Computed values

| Compound | Space group | Theory | Remark | net magnetic moment μ [μB per atom] |
|---|---|---|---|---|
| Be2Cu2Ni | I4/mmm | r²SCAN | - | 0.0 |
| Al2FeOsTa2 | P2_1/m | r²SCAN | - | 0.4 |
| Li2Pd2Be | Pm | r²SCAN | - | 0.0 |
| RhS24Sc23Te12 | Pmm2 | HSEsol | - | 0.0 |
| Al2GdLuO6 | Pmn2_1 | r²SCAN | the magnetic order is undecided | 0.7 |
| KSrCaNF2 | P-3m1 | r²SCAN | - | 0.0 |
| ClSbSe | P321 | r²SCAN+D4 | - | 0.0 |
| ClO3SbTe | Pnma | r²SCAN+D4 | - | 0.0 |
| HfLi2MnO4 | P4_1 | r²SCAN+U | - | 0.0 |
| Cu4Pd3 | R-3m | r²SCAN | - | 0.0 |
| wurtzite InSb | - | r²SCAN+rVV10 | - | 0.0 |
| Ni5O8V2 | Immm | r²SCAN+U | - | 0.4 |
| BaNb3O6 | R32 | r²SCAN | - | 0.0 |
| Ba8Pd11 | R-3m | r²SCAN | the magnetic order is undecided | 0.1 |
| HfO6Pb2 | Pbcn | r²SCAN+rVV10 | - | 0.0 |
| O19ScV7 | R-3 | r²SCAN | - | 0.0 |
| LaO12Y7 | C2/c | HSE | - | 0.0 |
| AgCuMg4Rh2Sb4 | Pc | r²SCAN+rVV10 | - | 0.0 |
| Ba4GeMn8O27Sr5 | R-3m | r²SCAN | - | 0.0 |
| FeNiSi4 | P4/mmm | r²SCAN | - | 0.0 |
| S3ScSeSiTl | P2_12_12_1 | r²SCAN | - | 0.0 |
| Hf2In2N3Sc2 | P-3m1 | r²SCAN | - | 0.0 |
| Ag15AuHg3In5 | P-3m1 | r²SCAN | - | 0.0 |
| Ca7Sb16SiZn16 | C2/m | HSEsol | - | 0.0 |